Crystal; Symmetry; Case; Method; Remark; Result
Cr1 F2; P2₁/c; biaxial ε_∥ = -1.2%, (100) plane; PBE+D3(BJ); without LO-TO splitting; top zone-centre optical mode 489 cm-1
Ag4 In6 K1; P-6m2; -; LDA; -; "elastic modulus C33 97.68 GPa; elastic modulus C44 25.08 GPa; Voigt-Reuss-Hill Poisson ratio ν_VRH 0.360; polycrystalline longitudinal sound velocity 3.382 km/s; shear sound speed (polycrystalline) 1.581 km/s; Debye temperature from elastic wave velocities 188.2 K"
CaBe2Ge2-type SrPt₂As₂; -; -0.75% [100] uniaxial strain; PBE; doubtful: the k-mesh, or the interpolation on it, may be too coarse; electronic density of states near the Fermi level (within about 0.2 eV) 0.626 states/eV per atom
Fe1 Mn1 Ni2; P4/mmm; -; PBEsol; not the ground state; minimum optical phonon frequency ω_min at the Γ point (imaginary modes negative) 209.8 cm-1
ordered ZrGe₀.₇₅Sn₀.₂₅; P3m1; biaxial ε_∥ = -1.2%, (0001) plane; PBEsol; -; "electronic density of states near the Fermi level (within about 0.2 eV) 0.612 states/eV per atom; strain-induced change in total energy 1.412 meV per atom; mean in-plane stress (negative in compression) -0.928 GPa"
ScCu2; I4/mmm; -; PBE; -; volume 15.3 Å^3/atom
Ca1 O5 Ti2; Pmmn; pressurized to 15 GPa; rigid-ion Morse (force field); doubtful: it relaxed to a cell whose proportions differ from the given one's by over 8%; volume 10.5 Å^3/atom
Ca3 O9 Sn1 Ti2; Cmmm; -; MACE-MPA-0 (machine-learned potential); without LO-TO splitting; top zone-centre optical mode 841 cm-1
GeTiO4; P63mc; -; PBEsol; doubtful; electron band mass 5.09 mₑ
ordered Sn₀.₁Ge₀.₂Si₀.₇; R3m; -; PBE; -; volume 22.4 Å^3/atom
TiNi3Si3Ge; Pm; on the lattice of TiPt3Si3Ge; TPSS; -; electronic density of states near the Fermi level (within about 0.2 eV) 0.694 states/eV per atom
Ge3 Pb1; R3m; -; LAK; -; electronic density of states near the Fermi level (within about 0.2 eV) 0.128 states/eV per atom